First-principles data

formula  space group  case  functional  remark  result
BaV₈O₂₁  P1̄  Rh_V  the study of a defect (r2SCAN, against HSE06's band edges)  -  defect's formation energy in mid-gap, under the growth that favours it 1.81 eV
bismuth(III) arsenate  C2/c  -  r2SCAN  -  net magnetic moment 0.00 μB per atom
CdZn4S5  P3m1  -  the study of doping limits (r2SCAN, against HSE06's band edges)  -  n-type doping limit below the conduction-band bottom 0.16 eV; p-type doping limit above the valence-band top -0.29 eV; higher doping limit 0.16 eV
MnHAsO₄·H₂O  P2₁  -  r2SCAN+U+rVV10  -  shear modulus 21 GPa; Young's modulus 54 GPa
Cs₂SbF₅  Cmcm  -  r2SCAN+rVV10  -  bulk modulus 27 GPa
LuAsO4  I41/a  -  r2SCAN  -  density 7.76 g/cm³; energy above competing phases 8 meV/atom; cohesive energy 5.67 eV/atom
Mg₄TeSe₃  P4̄3m  -  DD-r2SCANH with spin-orbit coupling  -  excess of the least direct gap over the band gap by DD-r2SCANH 0.00 eV
K₂Pt₃SnSe₆  R3̄m  -  HSE06  -  calculated band gap 1.57 eV
Hf₆N  P3̄1c  -  r2SCAN  -  bulk modulus 133 GPa
Cu₂SnSe₂S  Cmc2₁  -  r2SCAN+rVV10  -  volume 21.8 Å³ per atom
CsGdZnTe₃  Cmcm  -  r2SCAN  -  shear modulus 12 GPa; Young's modulus 29 GPa
Fe₃Co₄(107) surface  I4/mmm  -  r2SCAN  -  work function 4.90 eV
Nd₆Ge₃Se₁₄  P3  -  r2SCAN+rVV10  4f moments left out  net magnetic moment 0.00 μB per atom
In4C3  I-43d  -  r2SCAN+rVV10  -  calculated least direct gap 0.18 eV
gallium vanadate  Cmcm  -  r2SCAN+U  -  density 4.46 g/cm³; energy above competing phases -14 meV/atom
HfIrGe(100) surface  Pnma  -  r2SCAN  -  surface energy 1.99 J/m²